We ran rev-vdW-DF2 on Si-terminated C49-TiSi2(021) with one Ti atom 1.0 Å below the surface replaced by Nb (axes a < c < b) (remark: the real surface would probably be partly covered by its own adatoms) and found that its height of the niobium atom over the uppermost atoms of the pristine surface is -1.10 Å, its Nb off-centering distance is 0.06 Å, its minimum Nb–Si interatomic distance is 2.59 Å, its minimum Nb–Ti interatomic distance is 3.23 Å, its partial charge on Nb from Bader analysis is 0.85 e and its maximum host-atom displacement is 0.03 Å. When the reaction Si(CH3)3(NHSiF3) + HF → Si(CH3)3(NH2) + SiF4 in aqueous solution (undissociated molecules at 1 mol/L in pure water, no explicit solvent) is calculated with ωB97M-V/SMD//B3LYP-D4 (remark: checked against only a few measurements; the continuum hydrates HF too weakly), the Gibbs free energy of reaction at 25 °C is -30.5 kJ mol⁻¹ and the electronic reaction energy is -21.9 kJ mol⁻¹. When the band of the Mo-Cl stretch of Cl bonded to Mo (mixed with the Mo-S stretch of SH bonded to Mo; one mode per cell) at the reacting site after the step O-MoOCl3* + H2S → O-MoOCl2(SH)* + HCl (earlier: MoOCl4 binds at O-H and loses Cl as HCl) on Q³ α-cristobalite SiO2(101) surface (4.9 SiOH nm⁻²) (1.6 nm² cell) is calculated with DFT (PBEsol) (remark: the product may have lower forms), the mean bond length ⟨r⟩ of the stretching bonds is 2.325 Å. When an O atom (bonded to 2 Si at 1.62 to 1.65 Å with an angle of 137°; 2.3 Å from the defect's centre; 1.9 Å into the amorphous SiO2 from the interface) at a Si dangling bond (backed by three O) with added Br (charge 0; 2.9 Å into the amorphous SiO2 from the interface) in a stack of SiO2 on (001)-oriented Si is calculated with PBEsol ΔSCF on HSE06 geometries (remark: atoms' shifts narrowly missed their lab check; one small model of the interface), the O 1s core-level shift with respect to the mean binding energy in the interior of a-SiO2 without the defect is -0.39 eV, the ΔE_init(O 1s) relative to the mean binding energy inside defect-free a-SiO2 is 0.30 eV and the core-hole relaxation contribution to the O 1s chemical shift vs. the defect-free a-SiO2 interior average is -0.69 eV. We ran r2SCAN+rVV10//rev-vdW-DF2 on the reaction Al(CH3CH(CH2)CH3)3* → Al(CH3CH(CH2)CH3)2* + CH3CH(CH2)CH3* on Al/Ni-terminated NiAl(110) precovered with 3.0 (EtCp) per nm² (1.64 nm² cell) (remark: the same calculation in rev-vdW-DF2 missed its lab check on clean surfaces' barriers; only an estimate, as no saddle converged) and found that its activation barrier relative to the adsorbed reactant is 3.04 eV and its transition-state level on the energy profile, with the gas-phase reactant as zero is 2.09 eV. We ran r2SCAN+rVV10//rev-vdW-DF2 on SiH3Cl* → SiH3* + Cl* on Ni/Si-terminated NiSi(111) with 2.6 preadsorbed PF3 per nm² (1.16 nm² cell) (remark: not checked against measurements; an adsorbed state may be short-lived) and found that its reaction energy with each species adsorbed separately is -1.64 eV. We ran CCSD(T)//ωB97X-D3(BJ) on the gas-phase ion-pair formation e⁻ + SiMe3(OtBu) → SiMe2(OtBu)⁺ + CH3⁻ + e⁻ (remark: not checked against measurements) and found that its thermochemical reaction threshold ΔE(0 K) is 9.67 eV. When an additional nickel atom in the amorphous Al3O3N matrix (charge 0, mean over cells) is calculated with r2SCAN+rVV10 on r2SCAN geometries (remark: not checked against measurements; a learned potential made the glass; a lower path may be missing), the migration energy barrier to a distance of 10 Å, referenced to the lowest site is 2.24 eV. When a gold atom occupying a boron lattice site (Au_B) in TaB2 [#191] is calculated with DFT (r2SCAN), the q_Bader(Au) is -1.55 e, the Au magnetic moment is 0 μB, the Ω_rel is 18.0 Å³, the nearest Au–B separation is 2.04 Å and the nearest Au–Ta separation is 2.63 Å. When Pd on Al's site in InAlP2 [P-4m2] is calculated with G₀W₀@r2SCAN + r2SCAN relaxation energies (remark: less sure for a partly filled d or f shell; not converged with the cell's size; not checked against measurements), the charge-state transition level (1+/0) referenced to the VBM is 0.41 eV and the charge-state transition level (1−/2−) referenced to the VBM is 1.70 eV. When the HfI4···(CH3)3CNH2 reactant complex on the gas-phase protonolysis pathway to Hf((CH3)3CNH)I3 + HI (singlet) is calculated with ωB97X-D3(BJ), the entropy difference ΔS vs. free reactants (298 K, 1 bar) is -171.4 J/(mol K) and the Σq_Hirshfeld (atoms of reactant 1) is -0.22 e. When an In atom (bonded to 6 O; to 5 O without the defect; 3.62 Å from the defect) at interstitial H (charge -1; as H on metal; nearest metals Zn at 1.7 Å, In at 1.9 Å, Zn at 2.9 Å, Zn at 3.4 Å and Ga at 3.5 Å) in In-Ga-Zn oxide (amorphous, 2:1:3 metal atomic ratio) is calculated with HSE06 on r2SCAN geometries (remark: such values missed their lab check, which had only other elements; a learned potential made the glass; usually not the lowest form at this charge; includes a lasting rearrangement of the glass), the ¹¹⁵In quadrupolar coupling constant C_Q is -232 MHz. When a Ga atom (bonded to 4 O; 3.27 Å from the defect) at an O vacancy (charge 0; the missing O was bonded to 3 Ga; nearest metals Ga at 1.4 Å, Ga at 1.5 Å, Ga at 2.3 Å, Ga at 3.3 Å and Ga at 3.3 Å) in amorphous Ga2O3 is calculated with DFT (r2SCAN) (remark: such values missed their lab check; a learned potential made the glass; the sign means little, as η is near 1), the ⁷¹Ga quadrupole coupling C_Q (eQV_zz/h) is -18.6 MHz and the electric field gradient asymmetry parameter is 0.97. When an aluminum atom occupying a cadmium lattice site (Al_Cd) in CdMg3Te4 [#215] (an ordered alloy, in the growth that favours it most, with chemical potentials relative to the elements of 0 eV for Al and -0.08 eV for Cd) is calculated with r2SCAN+rVV10 with HSE06 band edges (remark: not checked against measurements), the E_f(q = +1, E_F = E_VBM) is -1.34 eV, the E_f(q = -1, E_F = E_VBM) is 3.87 eV and the defect formation energy at mid-gap is 0.04 eV. We ran ωB97M-V//r2SCAN+rVV10 on the reaction SiH4(g) + Cl* → SiH3* + HCl(g) (exchange with a surface group; the two bonds swap partners) at a surface Ge atom on Cl-passivated Ge(110) (1.36 nm² cell) (remark: not checked against measurements; includes the strain of a crowded layer) and found that its adsorption energy of the reactant before it reacts (negative values mean binding) is -0.20 eV and its E_rxn (separated products vs. separated reactants) is 0.02 eV. When the Ga vacancy at the undissociated screw dislocation in GaAs [#216] (Burgers vector 1/2⟨110⟩, line along ⟨110⟩, core structure: glide set, reconstructed with a double period, one defect per 16.0 Å of line) is calculated with DFT (r2SCAN) (remark: this method missed its lab check in Si; may include the metastable core's own relaxation), the dislocation binding energy with the Fermi level at the middle of the band gap, positive if attractive, defect charge -2 in the bulk and -1 at the dislocation core is 1.74 eV, the segregation energy to the dislocation for charge state +1, sign chosen so that positive means attraction is 2.03 eV, the segregation energy to the dislocation for charge state 0, sign chosen so that positive means attraction is 1.95 eV, the segregation energy to the dislocation for charge state -1, sign chosen so that positive means attraction is 1.92 eV, the segregation energy to the dislocation for charge state -2, sign chosen so that positive means attraction is 1.34 eV and the segregation energy to the dislocation for charge state -3, sign chosen so that positive means attraction is 0.92 eV. When manganese on the boron site in freestanding monolayer h-BN is calculated with hybrid DFT (HSE06) (remark: such sites, shapes and spins missed their lab check), the total spin magnetization for charge state -1 is 5 μB, the nearest-neighbor Mn–N distance in charge state -1 is 1.94 Å and the net atomic charge of Mn from Bader analysis, charge state -1 is 1.27 e. We ran DFT (r2SCAN) on In_C at the (111) intrinsic stacking fault in C [#227] (charge 0, with its carrier, as in a heavily doped crystal) (remark: not checked against measurements) and found that its segregation energy at the site closest to the fault plane (negative = bound) is -0.974 eV. We ran r2SCAN+rVV10 on r2SCAN geometries on mode I cleavage on (110) in AlP [#216] (cut between atomic planes 1.94 Å apart, with Al and P outermost on both sides) (remark: not checked against measurements) and found that its work of cleavage into two relaxed (1×1) surfaces is 2.35 J/m², its sum of the unrelaxed surface energies of the two cleavage faces (γ_1 + γ_2) is 3.42 J/m² and its ideal cleavage strength (rigid separation, estimated at the opening where the r2SCAN stress peaks) is 20.9 GPa. We ran PBEsol ΔSCF on r2SCAN+rVV10 geometries on a surface N atom (bonded to 2 Si, and to Ru of the adsorbate; 0.2 Å below the adsorbate-free surface's top heavy atom) beside intact adsorbed RuCp2 on bare β-Si3N4(0001) (coverage 0.67 per nm²) (remark: its lab check passed, but had no case like this; the surface is metastable, as it has a lower form; partly dissociated, with a bond stretched by over 18%) and found that its N 1s core-level binding energy (CLBE, from the surface's pre-adsorption vacuum level, aligned to one measured peak) is 402.91 eV and its binding energy offset of the nitrogen 1s photoemission peak from the substrate's own peak is 0.09 eV. When Nb on Si's site in 4H-SiC [P63mc] (4H polytype, charge 0, spin 1/2, on the quasi-cubic site of Si, about C1 symmetry, nucleus: C with 3 Si at 1.86 to 1.87 Å and 1 Nb at 2.12 Å, 2.12 Å from the atom with the most spin) is calculated with r2SCAN on HSE06 geometries (remark: not fully relaxed; in a test radical the isotropic part was over 25% off the all-electron value), the A_iso(¹³C) is -10.6 MHz and the anisotropic ¹³C HFC A_aniso (A∥ = A_iso + 2A_aniso) is 1.10 MHz. When the first intermediate along the pathway for aqueous Ge–O cleavage by HCl in GeO2 modeled as the Ge(OGeH3)2(OH)-OGeH3 cluster (3 further explicit waters, etchant at 1 mol/L, its parts already together, associative path; at this point: adduct) is calculated with ωB97M-V/SMD//B3LYP-D4, the Wiberg bond index of the Ge–O bond to the leaving group is 0.73, the net atomic charge of the germanium centre from intrinsic atomic orbitals is 1.59 e, the leaving-oxygen IAO charge is -0.91 e and the WBI of the newly formed Ge–Cl bond is 0.59. We ran DFT (PBEsol) on monoclinic (P21/c) Hf0.5Zr0.5O2 with Ba on 6.25% of the cation sites and compensating vacancies on 3.12% of the O sites (clamped to the polar phase's (111) plane at 0% biaxial strain, in its own lowest orientation, one quasi-random Hf15Zr15Ba2O62 cell) (remark: not checked against measurements) and found that its mean static dielectric constant at fixed strain is 23.2, its low-frequency clamped dielectric constant normal to the film, long axis at about 55° and twofold axis at about 55° to the normal, normal within its acute angle is 21.2, its one third of the trace of the optical dielectric tensor is 5.05, its lowest principal static dielectric constant at constant strain is 18.0, its middle principal static relative permittivity at fixed strain is 23.0 and its maximum principal value of the clamped static dielectric tensor (constant strain) is 28.6. We ran DFT (r2SCAN) on one additional O atom incorporated in an amorphous Ru46W28N26 matrix (in one cell, at the most stable site, with nearby atoms W 2.00, Ru 2.07, W 2.07, W 2.21 Å away) (remark: a most stable site has a host atom moved to another place, and a lower one may have been missed; a learned potential made the glass) and found that its partial charge on oxygen from Bader analysis is -1.15 e, its O partial volume (approx.) is 6.5 Å³ and its largest displacement of any host atom (here N) is 1.66 Å. When a Zn atom (bonded to 4 O at 1.87 to 2.07 Å) in a-GaZnO (Ga:Zn = 1:2) (defect-free, quenched sample 7) is calculated with LAK on r2SCAN geometries (remark: such values missed their lab check; a learned potential made the glass; the sign means little, as η is near 1), the ⁶⁷Zn quadrupolar coupling constant C_Q is 20.1 MHz. When V_Si with 2 H atoms added, near the interface of Si3N4 on Si(001) (1.2 Å into the Si from interface 1) is calculated with hybrid DFT (HSE06) (remark: one site in one model), the net magnetic moment (spin only) in charge state -1 is 1 μB and the peak single-atom spin from Hirshfeld population analysis, on Si, in the -1 charge state is 0.41 μB. When VCl4 + H2O2 → V(OOH)Cl3 + HCl (gas-phase protonolysis) is calculated with ωB97X-D3(BJ), the r_V–O (new bond in product 1) is 1.80 Å, the Mayer bond order of the new V-O bond in the first product is 1.36, the Hirshfeld partial charge on the V atom of the first product is 0.36 e, the H-Cl bond length in the second product (bond formed by the reaction) is 1.28 Å and the Mayer bond order (MBO) of the newly formed H–Cl bond in the second product is 0.99. We ran r2SCAN + one-dimensional multiphonon theory with HSE06 coupling on a nitrogen atom occupying an oxygen lattice site next to a zinc-on-gallium antisite (N_O–Zn_Ga) in ZnGaInO4 [#10] (with its cations ordered, on the O site with 2 Ga + 2 Zn neighbours at a mean 1.99 Å, net spin 2 μB at charge +2 and 1 μB at charge +1, in a metastable form at charge +1) (remark: one charge is never the lowest (negative U); depends on where the coupling is taken; such values missed their lab check badly, and real capture can be far faster) and found that its hole capture cross section by direct multiphonon emission at room temperature for the defect in charge state +1 is 1.5e-20 cm². We ran r2SCAN+rVV10 on wz-Al0.75Sc0.25N alloyed with As at an anion fraction of 8.33% (stress-free, one quasi-random Al36Sc12N44As4 cell, uniform polarization reversal through the layered hexagonal structure) (remark: not checked against measurements) and found that its barrier height for polarization switching is 235.1 meV per formula unit, its energy offset of the reversed-polarization state from the starting state, without dopant migration is 35.2 meV per formula unit and its ½ΔP on switching, c-axis component is 104.3 μC cm⁻². When the W_Al substitution at the CSL Σ7 (321)[-111] symmetric tilt boundary in RuAl (CsCl structure) (one solute atom per 1.00 nm²) is calculated with DFT (r2SCAN) (remark: not checked against measurements; the host has moments that may be an artifact), the free-surface minus interface segregation energy per solute atom (Rice-Wang, negative = embrittling), with the most stable site on either fracture surface is -0.14 eV, the Δ(2γ_int), solute at its most stable site on either fracture surface is -0.02 J/m² and the free surface segregation energy E_seg (bulk RuAl substitutional reference, solute in its lowest-energy site on either fracture surface, exothermic negative) is 0.06 eV. When an antiparallel bilayer of H-WTe2 on PtS2 midway between AbC AcA and AbC BaB stacking (sites lettered from the bottom, anions in capitals, strained to a common lattice) is calculated with optB86b-vdW (remark: not checked against measurements), the electrostatic potential jump from the vacuum below to the vacuum above is 347.5 mV. We ran HSE06 on r2SCAN geometries on an O atom (bonded to 1 In and 2 Ga; 3.07 Å from the defect) at interstitial H (charge -1; as H on metal; nearest metals Ga at 1.6 Å, Ga at 1.8 Å, Ga at 2.8 Å, In at 3.0 Å and Ga at 3.2 Å) in In-Ga-Zn oxide (amorphous, 1:2:1 metal atomic ratio) (remark: such values missed their lab check; a learned potential made the glass; usually not the lowest form at this charge) and found that its NQCC C_Q for ¹⁷O is 4.21 MHz.